{"formula": "amorphous InGaZnO₄ quenched at 3 K/ps", "case": "O atom (bonded to 2 In and 1 Zn; to 2 In and 2 Zn without the defect; 2.47 Å from the defect) at an O vacancy (charge +2; the missing O was bonded to 3 In; nearest metals In at 1.9 Å, In at 2.3 Å, In at 2.3 Å, Ga at 3.0 Å and Ga at 3.5 Å)", "xc": "HSE06 on r2SCAN geometries", "remark": "such values missed their lab check; a learned potential made the glass", "nuclear quadrupole coupling constant C_Q of ¹⁷O [MHz]": 6.11}
{"formula": "amorphous 2:1:1 indium-gallium-zinc oxide", "case": "O atom (bonded to 3 In and 1 Ga; 3.45 Å from the defect) at interstitial H (charge -1; as H on metal; nearest metals In at 1.8 Å, Zn at 2.0 Å, In at 2.8 Å, In at 2.9 Å and Ga at 2.9 Å)", "xc": "DFT (r2SCAN)", "remark": "such values missed their lab check; a learned potential made the glass; usually not the lowest form at this charge", "nuclear quadrupole coupling constant C_Q of ¹⁷O [MHz]": 4.11, "quadrupole asymmetry parameter η": 0.46}
{"formula": "amorphous Ga₂O₃ (a-Ga₂O₃)", "case": "O atom (bonded to 3 Ga; 3.61 Å from the defect) at interstitial H (charge -1; as a hydroxyl; nearest metals Ga at 2.5 Å, Ga at 2.6 Å, Ga at 2.6 Å, Ga at 2.7 Å and Ga at 3.0 Å)", "xc": "DFT (r2SCAN)", "remark": "such values missed their lab check; a learned potential made the glass; metals trap two of the electrons, and in HSE06 such forms are almost never as stable as charge +1", "nuclear quadrupole coupling constant C_Q of ¹⁷O [MHz]": 4.38, "quadrupole asymmetry parameter η": 0.32}
{"formula": "amorphous 4:2:3 indium-gallium-zinc oxide", "case": "O atom (bonded to 2 In and 2 Zn at 1.94 to 2.21 Å), quenched structure 5, no defects", "xc": "r2SCAN with semicore states", "remark": "such values missed their lab check; a learned potential made the glass", "nuclear quadrupole coupling constant C_Q of ¹⁷O [MHz]": -2.58}
{"formula": "amorphous In-Ga-Zn oxide (In:Ga:Zn = 2:2:1)", "case": "O atom (bonded to 1 In, 1 Ga and 1 Zn at 1.81 to 2.20 Å), defect-free, quenched sample 3", "xc": "DFT (r2SCAN)", "remark": "such values missed their lab check; a learned potential made the glass", "nuclear quadrupole coupling constant C_Q of ¹⁷O [MHz]": 5.46, "quadrupole asymmetry parameter η": 0.04}
{"formula": "amorphous 4:1:1 indium-gallium-zinc oxide", "case": "O atom (bonded to 4 In; 3.33 Å from the defect) at an O vacancy (charge +2; the missing O was bonded to 4 In; nearest metals In at 2.2 Å, In at 2.2 Å, In at 2.7 Å, In at 3.4 Å and In at 3.7 Å)", "xc": "LAK on r2SCAN geometries", "remark": "such values missed their lab check; a learned potential made the glass; includes a lasting rearrangement of the glass", "nuclear quadrupole coupling constant C_Q of ¹⁷O [MHz]": -2.11}
{"formula": "amorphous Ga-Zn-O with Ga:Zn = 1:2", "case": "O atom (bonded to 1 Ga and 3 Zn; 3.59 Å from the defect) at an O vacancy holding two H (charge +2; as one H on metal and a hydroxyl; the missing O was bonded to 1 Ga and 3 Zn; nearest metals Ga at 1.9 Å, Zn at 1.9 Å, Zn at 2.1 Å, Zn at 2.8 Å and Zn at 3.3 Å)", "xc": "DFT (r2SCAN)", "remark": "such values missed their lab check; a learned potential made the glass", "nuclear quadrupole coupling constant C_Q of ¹⁷O [MHz]": -2.18, "quadrupole asymmetry parameter η": 0.66}
{"formula": "amorphous 2:1:2 indium-gallium-zinc oxide", "case": "O atom (bonded to 2 In and 2 Zn; 2.70 Å from the defect) at interstitial H (charge -1; as H on metal; nearest metals Zn at 1.8 Å, In at 1.9 Å, Zn at 2.4 Å, In at 3.3 Å and Zn at 3.4 Å)", "xc": "HSE06 on r2SCAN geometries", "remark": "such values missed their lab check; a learned potential made the glass; usually not the lowest form at this charge", "nuclear quadrupole coupling constant C_Q of ¹⁷O [MHz]": -2.95}
{"formula": "amorphous 10:1:1 indium-gallium-zinc oxide", "case": "O atom (bonded to 3 In; 2.74 Å from the defect) at an O vacancy holding one H (charge +1; as H on metal; the missing O was bonded to 3 In; nearest metals In at 2.0 Å, In at 2.3 Å, In at 2.4 Å, In at 3.1 Å and In at 3.6 Å)", "xc": "DFT (r2SCAN)", "remark": "such values missed their lab check; a learned potential made the glass", "nuclear quadrupole coupling constant C_Q of ¹⁷O [MHz]": 5.66, "quadrupole asymmetry parameter η": 0.58}
{"formula": "amorphous 1:1:2 indium-gallium-zinc oxide", "case": "O atom (bonded to 1 Ga and 2 Zn; to 1 In, 1 Ga and 2 Zn without the defect; 2.45 Å from the defect) at an O vacancy (charge +2; the missing O was bonded to 1 In, 1 Ga and 2 Zn; nearest metals Zn at 2.4 Å, Zn at 2.4 Å, Ga at 2.6 Å, Zn at 3.3 Å and Ga at 3.4 Å)", "xc": "HSE06 on r2SCAN geometries", "remark": "such values missed their lab check; a learned potential made the glass; includes a lasting rearrangement of the glass", "nuclear quadrupole coupling constant C_Q of ¹⁷O [MHz]": 4.63}
{"formula": "amorphous 1:1:4 indium-gallium-zinc oxide", "case": "O atom (bonded to 1 In and 3 Zn; 3.90 Å from the defect) at interstitial H (charge -1; as H on metal; nearest metals In at 1.8 Å, In at 2.0 Å, Zn at 3.0 Å, Zn at 3.0 Å and Zn at 3.2 Å)", "xc": "HSE06 on r2SCAN geometries", "remark": "such values missed their lab check; a learned potential made the glass; usually not the lowest form at this charge; includes a lasting rearrangement of the glass", "nuclear quadrupole coupling constant C_Q of ¹⁷O [MHz]": 2.62}